First-principles data

Compound	System	Functional	Remark	Change in energy once the other metal atoms can change sites [eV]
amorphous AlOF	vacancy left by removing a top Al atom (originally bonded to 4 F and 2 O) and 3 F, in a rebuilt form of the surface, 1.39 nm² cell	HSE06-D3(BJ)//r2SCAN+rVV10	not checked against measurements; one site of one small amorphous model	-0.62
ZnF$_2$(110) slab	vacancy left by removing a top Zn atom (originally bonded to 5 F) and 2 F, 1.65 nm² cell	rev-vdW-DF2//r2SCAN+rVV10	not checked against measurements	-0.64
α-AlF3(01-12) at its sixfold site	vacancy left by removing a top Al atom (originally bonded to 6 F) and 3 F, 1.92 nm² cell	rev-vdW-DF2//r2SCAN+rVV10	not checked against measurements	-0.25
GaF3(01-12) at its sixfold site	vacancy left by removing a top Ga atom (originally bonded to 6 F) and 3 F, 2.01 nm² cell	ωB97M-V//r2SCAN+rVV10	not checked against measurements	-0.94
MgF$_2$(110) slab	vacancy left by removing a top Mg atom (originally bonded to 5 F) and 2 F, 1.58 nm² cell	r2SCAN+rVV10	not checked against measurements	-1.04
CuI(110) slab	vacancy left by removing a top Cu atom (originally bonded to 3 I) and 1 I, 1.52 nm² cell	r2SCAN+rVV10	not checked against measurements; includes a rearrangement of the surface; the vacancy's form may be peculiar to r2SCAN+rVV10	-1.11
δ-ZnCl2(100)	vacancy left by removing a top Zn atom (originally bonded to 4 Cl) and 2 Cl, 1.82 nm² cell	RPBE//r2SCAN+rVV10	not checked against measurements	-0.49